DFT results

According to DFT (r2SCAN), ZnAgLiF6 (P4_2nm, tetragonal) has an electron density of states mass of 28 m_e, an effective density of conduction states at 300 K of 3.8e+21 per cm³, a distance to the next conduction band of its spin of 0.00 eV, a hole mass of 11 m_e, a hole density of states mass of 11 m_e and an effective density of valence states at 300 K of 9e+20 per cm³.
At the DFT (r2SCAN) level, InPd6W (P4/mmm, tetragonal) shows a volume of 15 Å³/atom.
At the r²SCAN+SOC level, CsBe2SbBr8 (R-3) shows a valence spin splitting of 0.00 meV, a valence spin splitting coefficient α of 0.00 eV Å, a conduction spin splitting of 0.00 meV and a conduction spin splitting coefficient α of 0.00 eV Å.
According to DFT (r2SCAN), Zr3SiN (Cmcm, orthorhombic) has a formation energy of -1.3 eV/atom.